We ran HSE06+D3 on HgInPSe [R3m] and found that its theoretical band gap is 0.73 eV. We ran RPBE on the (110) chalcopyrite CuBS2 surface and found that its adsorption energy of CO by RPBE is -0.45 eV. We ran r²SCAN on YSc7Hf16N16 [Fmmm] (NM calculation) and found that its theoretical band gap is 0.00 eV. When CaAl2Si2-type BaMg2As2 [P-3m1] is calculated with derived from HSE06, and from the study of doping limits (r²SCAN, against HSE06's band edges), the span between the two doping limits is 2.41 eV. We ran the study of a defect (r²SCAN+rVV10, against HSE06's band edges) on hydrogen in an interstitial position (H_i) in MgCd3Te4 [P-43m] and found that its defect's formation energy in mid-gap, under the growth that favours it is 2.07 eV. We ran r²SCAN+rVV10 on the (11-1) Sc8C5 surface [C2/m] and found that its work function is 3.28 eV. We ran r²SCAN+rVV10 on Pr2GaAl2Ge [Pmm2] and found that its elongation of the equilibrium shape is 1.04, its flatness of the equilibrium shape is 1.015, its mean surface energy of the equilibrium shape is 1.24 J/m², its formation energy of a 5 nm particle is -0.480 eV per atom and its sphericity of the equilibrium shape is 0.93. We ran r²SCAN on Bi4P3Te [Pm] and found that its formation energy is 0.09 eV per atom.